crystal, space group, functional, remark, result
Li8Mn2Pd2O11, P1, r2SCAN+U, -, absolute difference between majority- and minority-spin VBM energies 0.15 eV; spin splitting between the conduction band edges 0.69 eV
monoclinic Ti₂TeSe₃, "Pm, #6", r2SCAN+rVV10, -, volume-normalised absorption cross-section of a small spherical particle in water over 400–700 nm 15 μm²/μm³; volume-normalised absorption cross-section of a small spherical particle in water over 700–1350 nm 5.3 μm²/μm³
FrTmHgSe3, Cmcm, r2SCAN+rVV10, -, hole effective mass along a 0.28 m_e; hole effective mass along [001] 1.2 m_e; hole mass along the b-axis 7.1 m_e
tetragonal cobaltic fluoride (CoF₃), "P4/mbm, #127", r2SCAN+U, -, magnetization M 0.00 Bohr magnetons per atom
AgCuPO4, I-4, r2SCAN+U, -, magnetization M 0.00 Bohr magnetons per atom
monoclinic LaCeBr₅, "P2₁/m, #11", r2SCAN+U, -, absolute difference between majority- and minority-spin VBM energies 3.16 eV; spin splitting between the conduction band edges 0.08 eV
orthorhombic Ce₃Pb₃Sn₄, "Cmmm, #65", r²SCAN, -, average volume per atom 28.7 Å³ per atom
rhombohedral Pd₃Ag₂Sb₂, "R3̄m, #166", r²SCAN, -, EFG V_zz (Ag) -4.24 ×10²¹ V/m²; EFG asymmetry parameter η at the Ag site 0.00; EFG V_zz (Sb) 8.40 ×10²¹ V/m²; EFG asymmetry parameter η at the Sb site 0.00; Sb quadrupolar coupling magnitude 110 MHz; highest ν_NQR(Sb) 33.1 MHz
tetragonal SrPt₂GaGe, "P4/nmm, #129", r²SCAN, elastically unstable, crystallographic density D_x 10.4 g/cm3
Ba3Ag4Zn4, Immm, r²SCAN, -, formation enthalpy -0.23 eV atom⁻¹
orthorhombic La₄Co₃O₉, "Pnma, #62", r2SCAN+U, -, oxygen 2p occupation number per atom 4.9; barycentre of the filled part of the O 2p band referenced to the valence band edge E_v -3.17 eV
monoclinic Sr₃Pd₄Bi₂, "C2/m, #12", r2SCAN+rVV10, -, smallest palladium–palladium separation d_min 2.71 Å; distance between the nearest palladium and bismuth atoms 2.77 Å; distance between the nearest strontium and palladium atoms 3.01 Å
orthorhombic Cu₅Ag, "Cmmm, #65", r²SCAN, -, average interband ε₂ between 800 and 2500 nm 2.0
trigonal RbDyW₂O₈, "P3̄m1, #164", r²SCAN, -, hole effective mass in the ab plane 3.9 m_e; hole effective mass along [001] 4.6 m_e
orthorhombic Y₂Ga₃, "Fdd2, #43", r²SCAN, -, formation enthalpy -0.70 eV atom⁻¹
trigonal TiW₃Fe₈, "P3m1, #156", r²SCAN, -, absolute local spin moment on Ti including SOC 0.41 Bohr magnetons; total spin mag. moment incl. SO coupling 19.49 μB per formula unit